Simulation summary

Task: estimate the DFT-r2SCAN result for an O atom (bonded to 3 In and 1 Zn; 3.48 Å from the defect) at interstitial H (charge -1; as a hydroxyl; nearest metals Zn at 2.3 Å, Ga at 2.3 Å, In at 2.6 Å, Ga at 2.7 Å and Ga at 3.2 Å) in InGaZnO<sub>4</sub> (amorphous) (remark: not checked against measurements; a learned potential made the glass; it may ionize in a larger cell; metals trap two of the electrons, and in HSE06 such forms are almost never as stable as charge +1; includes a lasting rearrangement of the glass; without the cell's charged background, about 0.2 eV higher per unit of positive charge; with the core hole its sign may differ).
Answer: O 1s BE shift (initial state only) vs. mean O BE of the defect-free film 0.45 eV and ΔE<sub>B</sub>(O 1s, initial state) with respect to the same site in the defect-free cell 0.18 eV